Simulation summary

crystal & space group & functional & result \\
\hline
ordered Cs0.5Na0.5Pd2Ge2 & Pmc2_1, No. 26 & DFT (r2SCAN) & formation energy -0.5 eV per atom \\
Ni2RhPd2 & I4mm, No. 107 & DFT (r2SCAN) & net magnetic moment 0.7 μB per atom \\